Ba₄Sn₂O [P2₁/m], holes / r2SCAN + SOC (remark: The undoped crystal's own electrons and holes change the coefficient by 10 μV/K or more up to 10²⁰ per cm³ at 300 K, up to 10²⁰ at 600 K and up to 10²⁰ at 900 K, and the second set's often at heavier doping and lower temperature too. Those values, of which some even have their sign reversed, hang on the overlap, and on giving electrons and holes the same relaxation time. r2SCAN can close a real gap. HSE06 gives these bands no gap) / maximum power factor divided by relaxation time at room temperature 2.6 ×10¹⁰ W/(m K² s) / maximum power factor divided by relaxation time at 600 K 3.6 ×10¹⁰ W/(m K² s) / maximum power factor divided by relaxation time at 900 K 3.0 ×10¹⁰ W/(m K² s)
ordered BaTe₀.₅Se₀.₂₅S₀.₂₅ [P2/m] / r2SCAN / RMS displacement per Cartesian direction of S atoms at 0 K 6.0 pm / RMS displacement per Cartesian direction of S atoms at room temperature 11.6 pm / RMS displacement per Cartesian direction of Se atoms at 0 K 4.7 pm / RMS displacement per Cartesian direction of Se atoms at room temperature 11.0 pm / RMS displacement per Cartesian direction of Te atoms at 0 K 4.2 pm / RMS displacement per Cartesian direction of Te atoms at room temperature 11.0 pm
CuIn₅Se₄S₄ [P4̄2m], electrons / HSE06 + SOC / absolute Seebeck coefficient S(T = 600 K) at doping level N = 1e+18 cm⁻³ -358 uV/K / absolute Seebeck coefficient S(T = 600 K) at doping level N = 1e+19 cm⁻³ -175 uV/K / absolute Seebeck coefficient S(T = 600 K) at doping level N = 1e+20 cm⁻³ -56 uV/K
ordered Ba₀.₇₅Ca₀.₂₅O [Amm2], holes / HSE06 + SOC / maximum power factor divided by relaxation time at room temperature 26 ×10¹⁰ W/(m K² s) / maximum power factor divided by relaxation time at 600 K 65 ×10¹⁰ W/(m K² s) / maximum power factor divided by relaxation time at 900 K 100 ×10¹⁰ W/(m K² s)
AgZnInSe₃ [Cm] / r2SCAN + SOC (remark: The undoped crystal's own electrons and holes change the coefficient by 10 μV/K or more up to 10¹⁹ per cm³ at 600 K and up to 10¹⁹ at 900 K, and the second set's often at heavier doping and lower temperature too. Those values, of which some even have their sign reversed, hang on the gap, and on giving electrons and holes the same relaxation time. r2SCAN usually makes a gap too narrow. HSE06 gives these bands a gap of 0.93 eV) / 300 K thermoelectric power (TEP) without doping -447 uV/K / 600 K thermoelectric power (TEP) without doping -215 uV/K / 900 K thermoelectric power (TEP) without doping -146 uV/K
La4Zr3O12 [P-1], electrons / HSE06 + SOC / maximum power factor divided by relaxation time at room temperature 8.7 ×10¹⁰ W/(m K² s) / maximum power factor divided by relaxation time at 600 K 16 ×10¹⁰ W/(m K² s) / maximum power factor divided by relaxation time at 900 K 19 ×10¹⁰ W/(m K² s)
BaNd₂ZnO₅ [I4/mcm] / r2SCAN / electronic dielectric constant 4.44 / lattice contribution to the permittivity ε_latt 19.8 / index of refraction 2.11 / n_max − n_min 0.021 / below-bandgap Fresnel reflectance 0.127 / electronic polarizability 16.9 Å³ per formula unit
lithium hexahydroxyplatinate [P3̄] / r2SCAN+rVV10 and r2SCAN / dimensionless Fröhlich coupling strength for electrons 3.06 / Eb (electron polaron) 226 meV / polaron mass for electrons 3.0 m_e / effective longitudinal optical phonon frequency 71 meV